triclinic C15H13NO5 [P1, No. 1]
functional: r2SCAN with spin–orbit coupling
hole-band spin splitting: 0.00 meV
spin-orbit-induced spin splitting in the conduction band: 0.00 meV

tetragonal LiBiPd2O4 [P4/nmm, No. 129]
functional: r2SCAN with spin–orbit coupling
hole-band spin splitting: 0.00 meV
valence-band spin-splitting constant: 0.00 eV Å
spin-orbit-induced spin splitting in the conduction band: 0.00 meV
k-linear conduction-band spin-splitting coefficient: 0.00 eV Å

monoclinic CsAu(NH3) [C2/c, No. 15]
functional: r2SCAN with spin–orbit coupling
hole-band spin splitting: 0.00 meV
valence-band spin-splitting constant: 0.00 eV Å
spin-orbit-induced spin splitting in the conduction band: 0.00 meV
k-linear conduction-band spin-splitting coefficient: 0.00 eV Å

monoclinic Al2Te3 [Cc, No. 9]
functional: r2SCAN with spin–orbit coupling
hole-band spin splitting: 4 meV
valence-band spin-splitting constant: 0.15 eV Å
spin-orbit-induced spin splitting in the conduction band: 53 meV

orthorhombic AlSiAs3 [Pnma, No. 62]
functional: r2SCAN with spin–orbit coupling
hole-band spin splitting: 0.00 meV
valence-band spin-splitting constant: 0.00 eV Å
spin-orbit-induced spin splitting in the conduction band: 0.00 meV
k-linear conduction-band spin-splitting coefficient: 0.00 eV Å

triclinic C14H17N3S [P-1, No. 2]
functional: r2SCAN with spin–orbit coupling
hole-band spin splitting: 0.00 meV
valence-band spin-splitting constant: 0.00 eV Å
spin-orbit-induced spin splitting in the conduction band: 0.00 meV
k-linear conduction-band spin-splitting coefficient: 0.00 eV Å

NaNbO3 [Pnma]
functional: r2SCAN with spin–orbit coupling
hole-band spin splitting: 0.00 meV
valence-band spin-splitting constant: 0.00 eV Å
spin-orbit-induced spin splitting in the conduction band: 0.00 meV
k-linear conduction-band spin-splitting coefficient: 0.00 eV Å

rhombohedral Ra2AcSbO6 [R-3, No. 148]
functional: r2SCAN with spin–orbit coupling
hole-band spin splitting: 0.00 meV
valence-band spin-splitting constant: 0.00 eV Å
spin-orbit-induced spin splitting in the conduction band: 0.00 meV
k-linear conduction-band spin-splitting coefficient: 0.00 eV Å

C9H12N2O [P21]
functional: r2SCAN with spin–orbit coupling
hole-band spin splitting: 0.00 meV
spin-orbit-induced spin splitting in the conduction band: 0.00 meV

monoclinic C2H12Cl6N6Sn [C2/c, No. 15]
functional: r2SCAN with spin–orbit coupling
hole-band spin splitting: 0.00 meV
valence-band spin-splitting constant: 0.00 eV Å
spin-orbit-induced spin splitting in the conduction band: 0.00 meV
k-linear conduction-band spin-splitting coefficient: 0.00 eV Å

monoclinic Cs2TlSb [P21/m, No. 11]
functional: r2SCAN with spin–orbit coupling
hole-band spin splitting: 0.00 meV
valence-band spin-splitting constant: 0.00 eV Å
spin-orbit-induced spin splitting in the conduction band: 0.00 meV
k-linear conduction-band spin-splitting coefficient: 0.00 eV Å

monoclinic Ba4As2BrCl [P2/m, No. 10]
functional: r2SCAN with spin–orbit coupling
hole-band spin splitting: 0.00 meV
valence-band spin-splitting constant: 0.00 eV Å
spin-orbit-induced spin splitting in the conduction band: 0.00 meV
k-linear conduction-band spin-splitting coefficient: 0.00 eV Å